Relaxed structures from a DFT study of a free-standing 1.74 nm thick (110) film of TaC (Fm-3m); 11 atomic layers

They can include metastable forms, forms that only their symmetry keeps from distorting, and reference structures, such as a clean host or a free molecule. Many lattices were held, and may come from another functional.

A film (11 C and 11 Ta atoms), relaxed in PBEsol:
22
Lattice="3.1587 0 0 0 4.4671 0 0 0 30.8" pbc="T T F"
C 0 2.234 7.566
Ta 0 0 7.758
C 1.579 0 9.122
Ta 1.579 2.234 9.054
Ta 0 0 10.702
C 0 2.234 10.713
C 1.579 0 12.266
Ta 1.579 2.234 12.285
C 0 2.234 13.828
Ta 0 0 13.856
C 1.579 0 15.4
Ta 1.579 2.234 15.4
Ta 0 0 16.944
C 0 2.234 16.972
C 1.579 0 18.534
Ta 1.579 2.234 18.515
Ta 0 0 20.098
C 0 2.234 20.087
C 1.579 0 21.678
Ta 1.579 2.234 21.746
Ta 0 0 23.042
C 0 2.234 23.234

A film (11 C and 11 Ta atoms), relaxed in r2SCAN:
22
Lattice="3.1587 0 0 0 4.4671 0 0 0 30.8" pbc="T T F"
C 0 2.234 7.495
Ta 0 0 7.683
Ta 1.579 2.234 8.97
C 1.579 0 9.055
Ta 0 0 10.644
C 0 2.234 10.668
C 1.579 0 12.231
Ta 1.579 2.234 12.246
Ta 0 0 13.832
C 0 2.234 13.814
C 1.579 0 15.4
Ta 1.579 2.234 15.4
Ta 0 0 16.968
C 0 2.234 16.986
C 1.579 0 18.569
Ta 1.579 2.234 18.554
C 0 2.234 20.132
Ta 0 0 20.156
C 1.579 0 21.745
Ta 1.579 2.234 21.83
Ta 0 0 23.117
C 0 2.234 23.305
